## Se(SiMe3)2 adsorbed on α-cristobalite SiO2(101) with 4.9 single silanols per nm², molecular adsorption, coverage 0.61 nm⁻²
RPBE-D3//r2SCAN+rVV10 results
remark: the same calculation in r2SCAN+rVV10 missed its lab check
adsorption energy (negative if bound): -0.81 eV

## S-site-doped 2H-WS₂ (P63/mmc) with an atomic ratio N/(S + N) of 1.56% (5.7×10²⁰ cm⁻³), layered bulk, neutral dopants in a periodic supercell, undoped r2SCAN+rVV10 lattice parameters, without SOC
LAK on r2SCAN+rVV10 geometries results
remark: the same calculation in HSE06 missed its lab check
optical effective mass of the undoped host at the same hole concentration in the rigid-band approximation: 0.744 m_e
unscreened plasma energy E_p for an equal density of holes in the frozen band structure of the undoped crystal: 1.03 eV

## hydroxylated wurtzite ZnO(0001), with 5.6 bridging OH per nm², reaction O-ZnEt* + H2O → O-Zn(OH)* + C2H6 (co-reactant's ligand exchange; following O-H* + ZnEt2 → O-ZnEt* + C2H6; the grafted Zn is bonded to one O and one OH of the surface), 1.08 nm² cell
RPBE//r2SCAN+rVV10 results
remark: r2SCAN+rVV10 missed its lab check on barriers; the barrier may be largely the molecule's release from another site; the polar slab has an unscreened field
energy barrier measured from the adsorbed state: 1.28 eV
TS energy vs. separated reactants: 0.52 eV
E_b,rev referenced to the adsorbed products: 1.12 eV

## Si(OEt)4 adsorbed on hydroxylated monoclinic ZrO2(-111), with 4.5 bridging OH per nm², molecular adsorption, coverage 0.75 nm⁻²
HSE06-D3//r2SCAN+rVV10 results
remark: not checked against measurements; a bond of the surface opens
adsorption energy (negative if bound): -2.70 eV